crystal, space group, system, method, remark, log10 of the vacancies per host atom needed to trap half of the H (100 °C), log10 of the vacancies per host atom needed to trap half of the H (400 °C), log10 of the vacancies per host atom needed to trap half of the H (800 °C)
TaTiN2, I4_1/amd, V_Ta–H complex, r2SCAN, "not checked against measurements; the real crystal is probably full of vacancies, unlike this ideal one; the lone vacancy reconstructs, with one Ti atom moved from its own site to a site of Ta", -12.7, -7.3, -4.8